Computed values

We ran DFT-r2SCAN on InPt₃ (space group I4/mmm) and found that its Vzz(In) is -0.84 ×10²¹ V/m², its electric field gradient asymmetry η at the indium nucleus is 0.00, its magnitude of the In quadrupole coupling constant is 15.7 MHz and its maximum indium nuclear quadrupole resonance (NQR) frequency is 2.61 MHz.